Calculated properties

Pu₂LaLiN₄ (Cmcm, orthorhombic)
functional: r2SCAN meta-GGA
quadrupole coupling size (La): 34.8 MHz
highest NQR line (La): 7.41 MHz

Na2CrF8 (C2/m)
functional: r²SCAN shifted to the HSE06 gap
refractive index at 589 nm (along b): 1.65
refractive index at 589 nm (at 27° from a): 1.75
refractive index at 589 nm (at 51° from c): 1.86

ScCeRb₂Se₄ (P2/m, monoclinic)
functional: r²SCAN+rVV10 shifted to the HSE06 gap
refractive index at 589 nm (perpendicular to the ab plane): 2.13
refractive index at 589 nm (along b): 2.27
refractive index at 589 nm (along a): 2.28

RuSi₄P₄ (P1, triclinic)
functional: r2SCAN meta-GGA
rms displacement at 298 K (Ru, a): 0.052 Å
rms displacement at 298 K (Ru, b): 0.054 Å
rms displacement at 298 K (Ru, c): 0.051 Å
rms displacement at 298 K (Si, a): 0.067 Å
rms displacement at 298 K (Si, b): 0.066 Å
rms displacement at 298 K (Si, c): 0.067 Å

Ni₈Co (I4/mmm, tetragonal)
functional: r2SCAN meta-GGA
width of hyperbolic range: 0.00 eV

monolayer BiOCl on Pd(100)
functional: r²SCAN+rVV10 with HSE06 band edges
remark: this method failed a lab check: a barrier's change between two contacts, against spectra
electron barrier: -0.079 eV

beta-Ga₂O₃, Br substitutional on O, 4i site at (0.16, 0, 0.61)
functional: r²SCAN with HSE06 band edges
remark: further charges may be stable
transition level above valence band (+1/0): 4.15 eV

Ca2CuFeO3Se (P4/nmm)
functional: r²SCAN+SOC
magnetic anisotropy constant: -0.23 MJ/m³
magnetic anisotropy energy: -0.16 meV per magnetic atom